{"formula": "phi-AgIn2", "sg": "I4/mcm", "xc": "DFT (PBEsol)", "E_f [eV/atom]": -0.1}
{"formula": "Pt2Cu3", "sg": "P-3m1", "xc": "DFT-LDA", "E_f [eV/atom]": 0.2}
{"formula": "WVC2", "sg": "R3m, #160", "xc": "DFT (PBEsol)", "E_f [eV/atom]": 0.3}
{"formula": "ordered In0.5Al0.5P0.5Sb0.5", "sg": "P3m1, #156", "xc": "PET-OMAD-S (machine-learned potential)", "E_f [eV/atom]": -0.1}